{"formula": "Ge (110) [Fd-3m]/Si3Ge (112) [P-4m2] [diamond structure (110)]", "xc": "r2SCAN+rVV10", "remark": "not checked against measurements", "valence-band edge of Ge above that of Si3Ge [eV]": 0.52, "conduction-band edge of Ge above that of Si3Ge [eV]": 0.43}
{"formula": "a-SiO2 with a Lu3Mg overlayer", "xc": "r²SCAN", "remark": "a learned potential made the glass", "metal gate effective work function [eV]": 3.317, "work function of the separated electrode [eV]": 3.067, "work of adhesion W_ad for rigid separation [J m⁻²]": 3.213}